Calculated properties

According to r2SCAN meta-GGA, Li6O7Zr2 (space group C2/c, No. 15) has a root-mean-square displacement of lithium atoms along a at 298 K of 0.108 angstrom, a Li rms displacement from equilibrium along b, ⟨u_b²⟩^(1/2), at 298 K of 0.110 angstrom, a root mean square atomic displacement (Li, ∥ c, 298 K) of 0.119 angstrom, a root-mean-square displacement of zirconium atoms along a at 298 K of 0.061 angstrom, a Zr rms displacement from equilibrium along b, ⟨u_b²⟩^(1/2), at 298 K of 0.059 angstrom and a root mean square atomic displacement (Zr, ∥ c, 298 K) of 0.060 angstrom.

At the r2SCAN+rVV10 level, InSnSe (space group P-3m1) (at 300 K) (remark: metallic, and in good metals electrons carry most of the heat; the lattice part leaves out scattering by electrons, so may be too high) shows a κ_L along a in a single 100 nm grain of 3.7 W/m-K, a lattice thermal conductivity along the b axis within a single 100 nm grain of 3.7 W/m-K and a c-axis lattice thermal conductivity of a single 100 nm grain of 0.57 W/m-K.

At the r2SCAN meta-GGA level, K3O8P2Sm (space group P2_1/m, No. 11) (remark: has imaginary modes; without LO-TO splitting) shows a maximum zone-center phonon frequency (no LO-TO splitting) of 1103 cm⁻¹.

According to r2SCAN meta-GGA, Sr2YNbO6 (space group P21/c) (at 600 K) has a lattice contribution to the thermal conductivity of 1.7 W/m-K, an isotopically pure lattice thermal conductivity of 1.7 W/m-K, a lattice thermal conductivity at a grain size of 100 nm of 1.6 W/m-K, a lattice thermal diffusivity of 0.61 mm²/s, an isochoric volumetric heat capacity of 2.78 MJ/(m³ K) and an anharmonic phonon line width in % of frequency (heat-capacity-weighted average) of 8.0.